## KAs (space group P212121, #19)
DFT-HSE06 results
calculated smallest direct gap: 1.37 eV
bandgap calculated with spin–orbit coupling (SOC): 1.36 eV

## Sc2Se3 (space group P21/m, #11)
r2SCAN+rVV10 results
distance to the convex hull: 40 meV per atom
E_coh: 5.24 eV atom⁻¹
calculated density: 4.47 g/cm³
measured: Sc2Se3 (Fddd): cohesive energy = 4.91 eV per atom (heats of formation); Sc2Se3 (Sc2S3 type, orthorhombic, Fddd): density = 4.55 g/cm³ (298 K)

## K8ThMo6O24 (space group P-1, #2)
r2SCAN shifted to the HSE06 gap results
refractive index n for 589 nm light polarised at 31° to the c axis: 1.87
refractive index for 589 nm light polarised at an angle of 56° to the b-axis: 1.88
refractive index n at 29° from [100] (λ = 589 nm): 1.89

## Pt2RhIn (space group I-4m2, #119)
DFT-r2SCAN results
reflection dip wavelength λ_dip: 720 nm
dip reflectance: 58 %

## MnAgZn2 (space group P4/mmm, #123)
DFT-r2SCAN results
optical absorption per unit volume of a small spherical particle in water between 400 and 700 nm: 22 μm²/μm³
optical absorption per unit volume of a small spherical particle in water between 700 and 1350 nm: 3.1 μm²/μm³

## Ta4FeRu3 (space group I4/mmm)
DFT-r2SCAN results
imaginary part of the dielectric constant due to interband transitions at 3 eV: 24
imaginary part of the dielectric constant due to interband transitions at 5 eV: 15

## Y2TiMoO8 (space group I-4, #82)
DFT-r2SCAN results
energy separation ΔE to the next valence band: 0.00 eV

## Cu3Co3Te2O16 (space group P1, #1)
r2SCAN+U results
magnetization M: 0.00 μ_B/atom

## Mg3Rh2 (space group I4/mmm, #139)
DFT-r2SCAN results
shear modulus G: 48.5 GPa
Young's modulus E: 123 GPa
ν: 0.27
calculated density: 5.81 g/cm³
B: 81.4 GPa
Ranganathan–Ostoja-Starzewski anisotropy index: 1.5

## La3ScS6 (space group Pnnm, #58)
DFT-r2SCAN results
band-gap shift per unit pressure: -44.0 meV/GPa
calculated band gap volume deformation potential: 3.31 eV
calculated derivative of the smallest direct gap with respect to ln V: 3.31 eV
B: 75.3 GPa

## Tl2PtBrCl3 (space group Amm2, #38)
r2SCAN+rVV10 results
electron effective mass: 0.71 mₑ

## Mg2Cu7Al12 (space group P-6)
DFT-r2SCAN results
hyperbolic window width: 0.00 eV
average interband contribution to Im(ε) in the 800–2500 nm range: 73